Calculated properties

Within DFT (r2SCAN), magnesium ferrite (R-3m, no. 166) is found to have an energy of formation of -2.0 eV/atom. As measured, MgFe2O4 (Fd-3m) has a formation enthalpy of -1427.7 kJ/mol (298 K). MgMnN2 (Pnma) was studied in DFT (r2SCAN), where its energy of formation equals -0.6 eV/atom. Ag3As (Imm2) was studied in r2SCAN+rVV10, where its energy of formation equals 0.1 eV/atom. Within r2SCAN+rVV10, PtGa₂SiS₆ (C2/c, no. 15) is found to have an energy of formation of -0.7 eV/atom. Within DFT (r2SCAN), LaCu₃O₆ (P-1, no. 2) is found to have an energy of formation of -1.4 eV/atom. Within DFT (r2SCAN), Mo₃C₂P (P-6m2, no. 187) is found to have an energy of formation of -0.2 eV/atom. L21 Ti₂FeGa was studied in DFT (r2SCAN), where its energy of formation equals -0.4 eV/atom. Within r2SCAN+U, Li8Mn3Sn4O15 (C2/m) is found to have an energy of formation of -2.1 eV/atom. Within hybrid DFT (HSE06), Ni₆Co₂Mn₆MoO₂₄ (P-3, no. 147) is found to have an energy of formation of -1.6 eV/atom. Within hybrid DFT (HSE06), Cd₃Cr₉TeS₁₅ (Pm, no. 6) is found to have an energy of formation of -1.0 eV/atom. UNb₃ (P4/nmm, no. 129) was studied in DFT (r2SCAN), where its energy of formation equals 0.1 eV/atom. Within DFT (r2SCAN), PtGe₃ (Pm-3m, no. 221) is found to have an energy of formation of 0.1 eV/atom. Mn₄Fe₅ (I4/mmm, no. 139) was studied in DFT (r2SCAN), where its energy of formation equals 0.1 eV/atom. MgTiO₂ (R3m, no. 160) was studied in hybrid DFT (HSE06), where its energy of formation equals -2.6 eV/atom. Within DFT (r2SCAN), ZrPd₂Pt (Cmcm, no. 63) is found to have an energy of formation of -0.9 eV/atom. La₃NbS₅ (P4/mmm, no. 123) was studied in r2SCAN+rVV10, where its energy of formation equals -1.9 eV/atom. Pd₃Ge₂O₅ (P2/c, no. 13) was studied in DFT (r2SCAN), where its energy of formation equals -1.1 eV/atom. Al₄SiC₂ (Pm, no. 6) was studied in DFT (r2SCAN), where its energy of formation equals -0.1 eV/atom. Sr₂Ag₂O₃ (Fdd2, no. 43) was studied in DFT (r2SCAN), where its energy of formation equals -1.8 eV/atom. Mg₂Ga₂O₃ (P-3m1, no. 164) was studied in DFT (r2SCAN), where its energy of formation equals -2.1 eV/atom. Hf₃Fe₆H₈ (I4₁/a, no. 88) was studied in DFT (r2SCAN), where its energy of formation equals -0.2 eV/atom. tricopper silicide (Pmmn, no. 59) was studied in r2SCAN+rVV10, where its energy of formation equals -0.1 eV/atom. Measurements on Cu3Si (phase not stated) find a formation enthalpy of -13.6 kJ/mol. Within SCAN, bismuth orthoniobate (Cmc2₁, no. 36) is found to have an energy of formation of -2.2 eV/atom. CaMo (P4/nmm, no. 129) was studied in DFT (r2SCAN), where its energy of formation equals 0.0 eV/atom.